Compound; Symmetry; Case; Theory; Remark; Result
Na-doped wurtzite Zn0.67Mg0.33O with 4.17% cation substitution and compensating O vacancies on 2.08% of O sites; -; zero stress, one Zn30Mg16Na2O47 special quasirandom structure (SQS); PBEsol; not checked against measurements; electromechanical coupling kt² 13.9 %
surface reaction BCl(ads) → B(ads) + Cl(ads) on Ir(111); -; -; r2SCAN+rVV10//rev-vdW-DF2; not checked against measurements; reaction energy (each species adsorbed separately) 0.45 eV
the gas-phase reaction Cu(hfac)(NH3) → Cu(hfac) + NH3; -; hfac: hexafluoroacetylacetonato; a collision-limit estimate on ωB97M-V//PBE0-D3(BJ); not checked against measurements; "log10 of an upper bound on the high-pressure rate constant in s⁻¹ (200 °C) 2.3; log10 of an upper bound on the high-pressure rate constant in s⁻¹ (300 °C) 4.9; log10 of an upper bound on the high-pressure rate constant in s⁻¹ (400 °C) 6.7"
amorphous multicomponent oxide with In, Ga and Zn cations in a mole ratio of 2:1:2; -; "O atom (bonded to 2 In, 1 Ga and 1 Zn; 2.30 Å from the defect) at an O vacancy (charge +2; the missing O was bonded to 2 In, 1 Ga and 1 Zn; nearest metals Zn at 1.9 Å, Ga at 2.0 Å, In at 2.4 Å, In at 2.6 Å and Ga at 3.3 Å)"; HSE06 on r2SCAN geometries; "such values missed their lab check; a learned potential made the glass"; quadrupole coupling C_Q of ¹⁷O -2.72 MHz
orthorhombic platinum silicide (PtSi); Pnma; freestanding [010]-oriented nanowire, 0.57 nm in diameter,, 6-atom Pt3Si3 repeat unit, axial transport at 300 K; RPBE on rescaled r2SCAN geometries; "not checked against measurements; run without spin, though it may be magnetic"; "ballistic conductance 2.98 G₀; ballistic conductance per cross-sectional area 0.900 ×10¹⁵ S/m²; ratio to the bulk's ballistic conductance per area 2.12; ratio to the bulk's conductivity (at the same constant relaxation time) 1.64"
gas-phase dissociative ionization e⁻ + B(vinyl)3 → B(vinyl)2 + C2H3⁺ + 2 e⁻; -; -; r2SCAN-D4//ωB97X-D3(BJ); not checked against measurements; thermochemical threshold energy at 0 K 12.80 eV
C-type yttrium oxide; -; Ag on the Y site, substitutional site 8a, coordination number 6 with O ligands, mean bond length at the site 2.28 Å; r2SCAN with HSE06 band edges; -; "highest stable charge 2 e; lowest stable charge -2 e"
tetragonal copper dialuminide (CuAl2); I4/mcm; I bound to the Cu vacancy, I with 3 Cu and 10 Al neighbors, one Al leaving its site to form the antisite Al_Cu; r2SCAN+rVV10 on rescaled r2SCAN geometries; "not checked against measurements; the small cell strains the interstitial, raising its energy"; "binding energy of interstitial I to the vacancy (positive if they attract, without zero-point energy) 2.22 eV; binding energy of interstitial I to the vacancy (positive if they attract, with zero-point energy from r2SCAN) 2.23 eV"
reaction CH2CHCCHCHCHC* + O* → CHCHCCHCHCHC* + OH* on the Rh(111) surface; -; -; optB88-vdW//rev-vdW-DF2; the same calculation in rev-vdW-DF2 missed its lab check; activation barrier from the separately adsorbed reactants 1.43 eV
the gas-phase dissociative electron attachment e⁻ + C2F3Br → C2F3 + Br⁻; -; parent molecule: bromotrifluoroethylene; PBE0-D3(BJ)//ωB97X-D3(BJ); not checked against measurements; thermochemical threshold energy at 0 K 0.21 eV
cubic indium phosphide (InP); F-43m; beryllium on the indium sublattice at the P-core 90° Shockley partial dislocation, Burgers vector 1/6⟨112⟩, line along ⟨110⟩, glide plane (111), core structure: glide set, with the double-period reconstruction, one defect per 16.7 Å of line; HSE06 on r2SCAN geometries; "the same calculation in r2SCAN missed its lab check in Si; includes the potential of a charged line, which depends on the cell"; "binding energy to the dislocation (positive if they attract, Fermi level 0.55 eV above the valence band) 0.53 eV; binding energy to the dislocation (positive if they attract, Fermi level 1.35 eV above the valence band) 0.53 eV"
free pair of neutral cobalt and barium atoms; -; lowest-energy state found, ratio of the interatomic potential to the unscreened nuclear repulsion; scalar-relativistic r2SCAN; not checked against measurements; "screening function (0.3 Å apart) 0.126; screening function (0.35 Å apart) 0.0986; screening function (0.4 Å apart) 0.0790; screening function (0.45 Å apart) 0.0629; screening function (0.5 Å apart) 0.0497; screening function (0.6 Å apart) 0.0324"
SiBCN glass (H atomic fraction 8%, model stoichiometry Si28B24N54C8H10); -; one N2 molecule, transition state with closest guest–host pair N···H at 1.77 Å, in one cell's bottleneck centred 1.69 Å from the nearest atom of the glass without the guest; r2SCAN+rVV10; "the glass is a bond-switching model; for the intact gas, which may also react with the glass; what the saddle joins is unconfirmed; the top is approximate, as no saddle converged"; "harmonic wavenumber of the guest with the glass held still (highest mode) 2420 cm-1; harmonic wavenumber of the guest with the glass held still (2nd highest mode) 310 cm-1; harmonic wavenumber of the guest with the glass held still (3rd highest mode) 240 cm-1; harmonic wavenumber of the guest with the glass held still (4th highest mode) 190 cm-1; harmonic wavenumber of the guest with the glass held still (5th highest mode) 140 cm-1"
zincblende gallium arsenide; -; N–vacancy complex (N_As–V_Ga), charge -1, spin 1, about Cs symmetry, nucleus: As with 4 Ga at 2.45 to 2.48 Å, 4.08 Å from the atom with the most spin, mean of 2 alike; HSE06; -; "quadrupole coupling eQVzz/h of ⁷⁵As 13.5 MHz; field-gradient asymmetry η 0.46; net spin on the atom (in its Voronoi cell) 0.043 electrons; net s spin on the atom (in its PAW sphere) 0.001 electrons; net p spin on the atom (in its PAW sphere) 0.025 electrons"
Heusler SnCuRh2; -; r2SCAN-relaxed structure; HSE06; -; "ballistic conductance per area (across the (001) plane) 0.598 ×10¹⁵ S/m²; ballistic conductance per area (across the (110) plane) 0.556 ×10¹⁵ S/m²; ballistic conductance per area (across the (111) plane) 0.573 ×10¹⁵ S/m²"
amorphous Al2O3 with 7.2 OH per nm²; -; "reaction O-H* + MoO2Cl2 → O-MoO2Cl* + HCl at a full inhibitor layer of HCOOH (bound by HCOOH + OH* → CHO2* + H2O; 4.5 per nm²), less one molecule per cell,, 1.11 nm² cell, gas at 10 Pa"; transition-state theory on r2SCAN+rVV10; "not checked against measurements; an unconfirmed saddle; one patch of a glass that a learned potential made; the slab has a lower form; with estimated vibrations"; "Arrhenius activation energy of the reaction from the adsorbed state (400 °C) 1.10 eV; log10 of the prefactor of the reaction from the adsorbed state in s⁻¹ (400 °C) 13.2; log10 of the rate constant of the reaction from the adsorbed state in s⁻¹ (400 °C) 5.0; log10 of the reverse rate constant in s⁻¹ (400 °C) 10.0; log10 of the reaction probability per collision (400 °C) -6.6"